Simulation summary

CdSnSe2 [No. 123], lattice fixed to that of CdHgSe2; r²SCAN (remark: without LO-TO splitting); top optical phonon 150 cm-1
CdZn2In2O6 [No. 160], under 5 GPa; MACE-MPA-0 (machine-learned potential) (remark: without LO-TO splitting); top optical phonon 660 cm-1
W2Ag [No. 69]; r²SCAN; energy of formation 0.47 eV/atom
AlNbO4 [F-43m]; DSH; computed smallest direct gap 9.409 eV
Ca3VO4 [No. 65]; HISS (remark: not the ground state); computed band gap 3.46 eV
AsP3Te6 [No. 6]; r²SCAN+D3(BJ); density 5.702 g/cm³; lattice constant a 6.925 Å; lattice constant b 3.940 Å; lattice constant c 10.14 Å; β of the conventional cell 100.9 °
ZrZn2Ga [No. 225]; GGA-PBEsol; volume 16.3 Å³/atom
Y4OS3 [Cmmm]; GGA-PBEsol; computed band gap 0.00 eV
AlGa4N5 [No. 87]; r²SCAN; hole mass (harmonic mean over directions) 0.580 m_e
HfNb2N [No. 129], +3% (001) biaxial strain, out-of-plane dimension fixed; LDA (remark: doubtful: the average over energy may be far from the value at the Fermi level itself, and can even change the other way); density of states within about 0.2 eV of the Fermi level 0.745 states/eV per atom
Ta3W2Ru [P4/mmm]; GGA-PBEsol; bulk modulus 269 GPa
MgLa2SiO6 [I4/m], -2.4% biaxial strain in the (001) plane; r²SCAN+D3(BJ)-ATM; computed band gap 3.56 eV
Zr3ON [R32]; r²SCAN; density 6.993 g/cm³; mean distance to the nearest neighbour 2.267 Å; lattice constant a 5.638 Å; lattice constant c 15.71 Å; mean distance from the O site to its 6 nearest neighbours 2.304 Å
2H-WSe2 [P63/mmc], -3% uniaxial strain along [0001]; LDA; energy relative to the unstrained cell 3.770 meV/atom; uniaxial stress, positive in tension -2.159 GPa
stannite-type Cu2CdSiTe4; GGA-PBEsol; volume 27.4 Å³/atom
Li3AgBr3I [Cm]; HSE; computed smallest direct gap 4.372 eV; shear modulus (Hill average) 6.37 GPa; Young's modulus (Hill average) 17.30 GPa; Poisson's ratio (Hill average) 0.357; longitudinal speed of sound in a polycrystal 2.806 km/s; transverse speed of sound in a polycrystal 1.322 km/s
Ti8Fe2ZnCd [No. 139], [001] axis strained uniaxially by +0.75%; GGA-PBEsol; density of states within about 0.4 eV of the Fermi level 0.813 states/eV per atom; energy relative to the unstrained cell 0.315 meV/atom; uniaxial stress, positive in tension 0.752 GPa
Sc2CuAl [P4/mmm]; PET-OMat-S (machine-learned potential); volume 18.4 Å³/atom
zircon-type LuVO4; GGA-PBEsol; highest zone-centre vibration of the computed cell 905.4 cm⁻¹
Ti6AuAs2 [No. 189]; GGA-PBEsol (remark: without LO-TO splitting); top optical phonon 313 cm-1
AgIn [No. 63]; HSE (remark: doubtful); mean Fermi velocity 12.22 10⁵ m/s
NaAlSe2 [C2], +1.2% uniaxial strain along [010]; GGA-PBEsol; static permittivity 4.8
NaSe [No. 160]; r²SCAN; volume 25.5 Å³/atom
Ca4SeTe3 [No. 65]; GGA-PBEsol; energy of formation -1.74 eV/atom